Computed values

Q: What does LDA give for a neutral Ni-on-Al antisite (12-fold site) in Ti6Ni7Al16 (space group Fm-3m) (29-atom cell)?
A: The density of states N(E) averaged over approximately EF ± 0.4 eV is 0.495 states/eV per atom.

Q: What does r²SCAN+SOC give for BaLaPd2As2 (space group P-3m1)?
A: The density of states N(E) averaged over approximately EF ± 0.4 eV is 0.318 states/eV per atom.

Task: estimate the rVV10 result for a neutral S antisite on the Te site (S(Te)) (next to 3 Hf) in monoclinic HfSnS3Te (space group Cm, #8) (supercell size: 24 atoms).
Answer: density of states N(E) averaged over approximately EF ± 0.4 eV 0.142 states/eV per atom

Task: estimate the HSE12s result for Mg3Zn9Al2 (space group Immm).
Answer: density of states N(E) averaged over approximately EF ± 0.4 eV 0.261 states/eV per atom

Task: estimate the GGA-PBEsol result for a neutral Ta-on-Hf antisite (site 3 of 3) in Hf3Zr2TaN6 (space group P3m1) (48-atom cell).
Answer: density of states N(E) averaged over approximately EF ± 0.4 eV 0.283 states/eV per atom

Q: What does HSEsol give for a neutral vacant Pd site (Va(Pd)) (next to 2 Ge and 9 Pd) in orthorhombic Pd4Ge (space group Cmmm, #65) (supercell size: 30 atoms)?
A: The density of states N(E) averaged over approximately EF ± 0.4 eV is 0.312 states/eV per atom.

Task: estimate the r²SCAN result for Mn2PAs (space group Pmn21).
Answer: density of states N(E) averaged over approximately EF ± 0.4 eV 0.500 states/eV per atom, spin polarization near EF -21.48 % and highest spin moment of any atom 2.099 Bohr magnetons

Task: estimate the HSE result for Fe substituting for Co (next to 6 Co, 5 Ni and 1 Pd) in Co3PdNi4 (space group Pm) (1 in 12) (remark: doubtful: the cells may be in different spin or electronic states, so their differences needn't come from the stated change).
Answer: density of states N(E) averaged over approximately EF ± 0.4 eV 0.239 states/eV per atom, spin polarization near EF -8.62 %, total magnetic moment per cell 38.17 Bohr magnetons and highest spin moment of any atom 3.316 Bohr magnetons

Q: What does rev-vdW-DF2 give for Ir5Ge7 (space group I4mm)?
A: The density of states N(E) averaged over approximately EF ± 0.4 eV is 0.390 states/eV per atom.

Q: What does MGGAC give for a neutral Yb vacancy in cubic Laves phase YbFe2 (space group Fd-3m) (24-atom cell) (remark: doubtful)?
A: The density of states N(E) averaged over approximately EF ± 0.4 eV is 0.943 states/eV per atom.

Task: estimate the HISS result for ScOsGe (space group P-62m).
Answer: density of states N(E) averaged over approximately EF ± 0.4 eV 0.125 states/eV per atom

Q: What does HSE give for a neutral vacant Ru site (Va(Ru)) (next to 2 Ge, 2 Mo, 4 Ru and 6 Si) in monoclinic Mo2Ru3Si3Ge2 (space group P2/m, #10) (supercell size: 30 atoms)?
A: The density of states N(E) averaged over approximately EF ± 0.4 eV is 0.427 states/eV per atom.

Task: estimate the HSEsol result for orthorhombic Sr5InGe2 (space group Fmmm, #69).
Answer: density of states N(E) averaged over approximately EF ± 0.4 eV 0.599 states/eV per atom

Task: estimate the r²SCAN+SOC result for a substitutional Al impurity at the Zn site (Al(Zn)) in rhombohedral LaPdCuZn (space group R3m, #160) (substitution level 1/8).
Answer: density of states N(E) averaged over approximately EF ± 0.4 eV 0.585 states/eV per atom

Q: What does vdW-DF3-opt2 give for Nb5Mo (space group C2/m)?
A: The density of states N(E) averaged over approximately EF ± 0.4 eV is 1.186 states/eV per atom.

Task: estimate the GGA-PBEsol result for a substitutional Mo impurity at the Cu site (Mo(Cu)) in cubic Cu3AsS4 (space group P-43m, #215) (substitution level 1/12).
Answer: density of states N(E) averaged over approximately EF ± 0.4 eV 0.356 states/eV per atom